Simulation summary

KSmTe₂ in R3̄m by HSE06 → undoped Seebeck coefficient with scattering by density of states (900 K) 16 μV/K
Hg₂SnSiAs₄ in I4̄ by r²SCAN+SOC (remark: The undoped crystal's own electrons and holes change the coefficient by 10 μV/K or more up to 10¹⁹ per cm³ at 300 K, up to 10²⁰ at 600 K and up to 10²⁰ at 900 K, and the second set's often at heavier doping and lower temperature too. Those values, of which some even have their sign reversed, hang on the gap, and on giving electrons and holes the same relaxation time. r2SCAN usually makes a gap too narrow) → undoped Seebeck coefficient with scattering by density of states (300 K) -94 μV/K, undoped Seebeck coefficient with scattering by density of states (600 K) -62 μV/K, undoped Seebeck coefficient with scattering by density of states (900 K) -47 μV/K
Er₂Mo₂C₃ in C2/m by r²SCAN+SOC (remark: The undoped crystal's own electrons and holes change the coefficient by 10 μV/K or more up to 10²¹ per cm³ at 300 K, up to 10²¹ at 600 K and up to 10²¹ at 900 K, and the second set's often at heavier doping and lower temperature too. Those values, of which some even have their sign reversed, hang on the overlap, and on giving electrons and holes the same relaxation time. r2SCAN can close a real gap) → undoped Seebeck coefficient with scattering by density of states (300 K) 4 μV/K, undoped Seebeck coefficient with scattering by density of states (600 K) 4 μV/K, undoped Seebeck coefficient with scattering by density of states (900 K) 5 μV/K
Ag₂HgSiS₄ in Pmn2₁ by HSE06+SOC → undoped Seebeck coefficient with scattering by density of states (900 K) -924 μV/K
Ba₂Ag₂TeSF₂ in P4mm by r²SCAN+SOC → undoped Seebeck coefficient with scattering by density of states (900 K) -825 μV/K
Cd₄BeTe₅ in I4̄ by r²SCAN+SOC → undoped Seebeck coefficient with scattering by density of states (900 K) -761 μV/K
Ba₅As₂OS in Cmc2₁ by r²SCAN+SOC (remark: The undoped crystal's own electrons and holes change the coefficient by 10 μV/K or more up to 10¹⁸ per cm³ at 900 K, and the second set's often at heavier doping and lower temperature too. Those values hang on the gap, and on giving electrons and holes the same relaxation time. r2SCAN usually makes a gap too narrow. HSE06 gives these bands a gap of 1.12 eV) → undoped Seebeck coefficient with scattering by density of states (600 K) -119 μV/K, undoped Seebeck coefficient with scattering by density of states (900 K) -159 μV/K
MoSeS in P3̄m1 by r²SCAN+SOC (remark: The undoped crystal's own electrons and holes change the coefficient by 10 μV/K or more up to 10¹⁹ per cm³ at 900 K, and the second set's often at heavier doping and lower temperature too. Those values hang on the gap, and on giving electrons and holes the same relaxation time. r2SCAN usually makes a gap too narrow. HSE06 gives these bands a gap of 1.29 eV) → undoped Seebeck coefficient with scattering by density of states (600 K) 536 μV/K, undoped Seebeck coefficient with scattering by density of states (900 K) 421 μV/K
YN in P6₃/mmc by r²SCAN+SOC → undoped Seebeck coefficient with scattering by density of states (600 K) 34 μV/K, undoped Seebeck coefficient with scattering by density of states (900 K) -39 μV/K
Ag₂Bi₂O₂SeS in P4mm by r²SCAN+SOC (remark: The undoped crystal's own electrons and holes change the coefficient by 10 μV/K or more up to 10¹⁸ per cm³ at 600 K and up to 10¹⁹ at 900 K, and the second set's often at heavier doping and lower temperature too. Those values, of which some even have their sign reversed, hang on the gap, and on giving electrons and holes the same relaxation time. r2SCAN usually makes a gap too narrow. HSE06 gives these bands a gap of 0.92 eV) → undoped Seebeck coefficient with scattering by density of states (300 K) -874 μV/K, undoped Seebeck coefficient with scattering by density of states (600 K) -452 μV/K, undoped Seebeck coefficient with scattering by density of states (900 K) -301 μV/K
NbRhSi in Pnma by HSE06+SOC → undoped Seebeck coefficient with scattering by density of states (300 K) -2 μV/K, undoped Seebeck coefficient with scattering by density of states (600 K) -12 μV/K, undoped Seebeck coefficient with scattering by density of states (900 K) -15 μV/K
AgCu₃In₄Te₈ in P1 by r²SCAN+SOC (remark: The undoped crystal's own electrons and holes change the coefficient by 10 μV/K or more up to 10¹⁸ per cm³ at 600 K and up to 10¹⁹ at 900 K, and the second set's often at heavier doping and lower temperature too. Those values, of which some even have their sign reversed, hang on the gap, and on giving electrons and holes the same relaxation time. r2SCAN usually makes a gap too narrow. HSE06 gives these bands a gap of 0.75 eV) → undoped Seebeck coefficient with scattering by density of states (300 K) -477 μV/K, undoped Seebeck coefficient with scattering by density of states (600 K) -229 μV/K, undoped Seebeck coefficient with scattering by density of states (900 K) -155 μV/K
SrInAlTe₄ in P4/nbm by r²SCAN+SOC (remark: The undoped crystal's own electrons and holes change the coefficient by 10 μV/K or more up to 10¹⁸ per cm³ at 900 K, and the second set's often at heavier doping and lower temperature too. Those values hang on the gap, and on giving electrons and holes the same relaxation time. r2SCAN usually makes a gap too narrow. HSE06 gives these bands a gap of 1.27 eV) → undoped Seebeck coefficient with scattering by density of states (600 K) -819 μV/K, undoped Seebeck coefficient with scattering by density of states (900 K) -550 μV/K
orthorhombic CuS by HSE06+SOC → undoped Seebeck coefficient with scattering by density of states (300 K) -1 μV/K, undoped Seebeck coefficient with scattering by density of states (600 K) -2 μV/K, undoped Seebeck coefficient with scattering by density of states (900 K) -1 μV/K
MgHfN₂ in I4₁/amd by HSE06+SOC → undoped Seebeck coefficient with scattering by density of states (900 K) -878 μV/K
CsCl-type RuSi in Pm3̄m by HSE06+SOC → undoped Seebeck coefficient with scattering by density of states (300 K) -2 μV/K, undoped Seebeck coefficient with scattering by density of states (600 K) -5 μV/K, undoped Seebeck coefficient with scattering by density of states (900 K) -10 μV/K